We ran B2GP-PLYP-D3(BJ)//ωB97X-D3(BJ) on the gas-phase dissociation RuH2Cl → RuHCl + H (remark: not checked against measurements; a species has a lower, rearranged form; a ground state's spin is unsure) and found that its bond dissociation energy at 0 K is 2.49 eV. We ran B2GP-PLYP-D3(BJ)//ωB97X-D3(BJ) on the unimolecular gas-phase decomposition of MoO(NH$_{2}$)$_{2}$ to MoO(NH$_{2}$) + NH$_{2}$ (remark: not checked against measurements; a ground state's spin is unsure) and found that its bond dissociation energy at 0 K is 3.73 eV. We ran r²SCAN-D4//ωB97X-D3(BJ) on the unimolecular gas-phase decomposition of ScCl$_{3}$(OH$_{2}$) to ScCl$_{3}$ + H$_{2}$O (remark: not checked against measurements) and found that its bond dissociation energy at 0 K is 1.23 eV. We ran B2GP-PLYP-D3(BJ)//ωB97X-D3(BJ) on the gas-phase dissociation GeH3(NHMe) → GeH2(NHMe) + H (remark: not checked against measurements) and found that its bond dissociation energy at 0 K is 3.33 eV. We ran r²SCAN-D4//ωB97X-D3(BJ) on the gas-phase dissociation AlMe2(CH2SiMe3) → AlMe(CH2SiMe3) + CH3 (remark: not checked against measurements) and found that its bond dissociation energy at 0 K is 3.27 eV. When the gas-phase dissociation SiH2(OMe)2 → SiH(OMe)2 + H is calculated with ωB97M-V//ωB97X-D3(BJ) (remark: not checked against measurements), the bond dissociation energy at 0 K is 4.06 eV. We ran CCSD(T)//ωB97X-D3(BJ) on the gas-phase dissociation HfS2 → HfS + S (remark: not checked against measurements) and found that its bond dissociation energy at 0 K is 4.41 eV. When the gas-phase dissociation InMe3(py) → InMe3 + pyridine (py: pyridine) is calculated with B2GP-PLYP-D3(BJ)//ωB97X-D3(BJ) (remark: not checked against measurements), the bond dissociation energy at 0 K is 0.79 eV. When the gas-phase dissociation Ga(allyl)Me → Ga(allyl) + CH3 is calculated with r²SCAN-D4//ωB97X-D3(BJ) (remark: not checked against measurements), the bond dissociation energy at 0 K is 1.11 eV. We ran r²SCAN-D4//ωB97X-D3(BJ) on the unimolecular gas-phase decomposition of Pt(CO)$_{2}$(PH$_{3}$) to Pt(CO)$_{2}$ + PH$_{3}$ (remark: not checked against measurements) and found that its bond dissociation energy at 0 K is 1.04 eV. When the gas-phase dissociation CoCp(CO)(PH3) → Co(CO)(PH3) + Cp is calculated with ωB97M-V//ωB97X-D3(BJ) (remark: not checked against measurements), the bond dissociation energy at 0 K is 3.23 eV. We ran PBE0-D3(BJ)//ωB97X-D3(BJ) on the gas-phase dissociation InMe(Me-amd) → InMe + Me-amd (Me-amd: N,N'-dimethylacetamidinato) (remark: not checked against measurements) and found that its bond dissociation energy at 0 K is 1.91 eV. When the gas-phase dissociation SiFClI → SiClI + F is calculated with B2GP-PLYP-D3(BJ)//ωB97X-D3(BJ) (remark: not checked against measurements), the bond dissociation energy at 0 K is 4.69 eV. When cleavage of the HO$_{2}$–H bond in gas-phase H$_{2}$O$_{2}$ (parent molecule: hydrogen peroxide) is calculated with ωB97M-V//ωB97X-D3(BJ) (remark: not checked against measurements), the bond dissociation energy at 0 K is 3.58 eV. When the gas-phase dissociation SnMe2 → SnMe + CH3 is calculated with ωB97M-V//ωB97X-D3(BJ) (remark: not checked against measurements), the bond dissociation energy at 0 K is 2.36 eV. When the gas-phase dissociation CrO(OH) → Cr(OH) + O is calculated with CCSD(T)//ωB97X-D3(BJ) (remark: not checked against measurements; some of this molecule's thresholds have a large triples correction), the bond dissociation energy at 0 K is 5.64 eV.